DFT results

With r²SCAN, we obtain for Rh2CoGe4 (#12) (remark: metallic, and in good metals electrons carry most of the heat) a ratio of bulk modulus to shear modulus of 2.14, a vl of 4.99 km/s, a transverse sound velocity of 2.68 km/s, a mean sound velocity vm of 2.99 km/s, a θ_Debye of 353 K and a minimum lattice thermal conductivity of 0.90 W/(m K).
With r²SCAN, we obtain for Cu2Ho2O5 (#33) a ratio of bulk modulus to shear modulus of 2.47, a vl of 5.22 km/s, a transverse sound velocity of 2.68 km/s, a mean sound velocity vm of 3.00 km/s, a θ_Debye of 381 K and a minimum lattice thermal conductivity of 1.1 W/(m K).
Calculations on PtSnO4 (P2/m) with r²SCAN yield a ratio of bulk modulus to shear modulus of 2.43, a vl of 6.01 km/s, a transverse sound velocity of 3.10 km/s, a mean sound velocity vm of 3.47 km/s, a θ_Debye of 458 K and a minimum lattice thermal conductivity of 1.3 W/(m K).
Calculations on W3GaAl3Ge2 (C2) with r²SCAN (remark: metallic, and in good metals electrons carry most of the heat) yield a ratio of bulk modulus to shear modulus of 1.62, a vl of 5.69 km/s, a transverse sound velocity of 3.31 km/s, a mean sound velocity vm of 3.67 km/s, a θ_Debye of 444 K and a minimum lattice thermal conductivity of 1.1 W/(m K).
Calculations on KAl(BH4)4 (Fddd) with r²SCAN yield a ratio of bulk modulus to shear modulus of 2.27, a vl of 4.08 km/s, a transverse sound velocity of 2.15 km/s, a mean sound velocity vm of 2.40 km/s, a θ_Debye of 334 K and a minimum lattice thermal conductivity of 1.0 W/(m K).
With r²SCAN, we obtain for Sr3Ba2Ge3Si4 (#189) (remark: metallic, and in good metals electrons carry most of the heat) a ratio of bulk modulus to shear modulus of 1.50, a vl of 4.50 km/s, a transverse sound velocity of 2.67 km/s, a mean sound velocity vm of 2.96 km/s, a θ_Debye of 293 K and a minimum lattice thermal conductivity of 0.61 W/(m K).
Calculations on cubic CsCdCl3 (Pm-3m) with r2SCAN+rVV10 yield a ratio of bulk modulus to shear modulus of 2.08, a vl of 3.92 km/s, a transverse sound velocity of 2.12 km/s, a mean sound velocity vm of 2.37 km/s, a θ_Debye of 231 K and a minimum lattice thermal conductivity of 0.49 W/(m K).
With r²SCAN, we obtain for niobium oxynitride (NbON) (#12) a ratio of bulk modulus to shear modulus of 2.66, a vl of 6.78 km/s, a transverse sound velocity of 3.39 km/s, a mean sound velocity vm of 3.80 km/s, a θ_Debye of 477 K and a minimum lattice thermal conductivity of 1.3 W/(m K).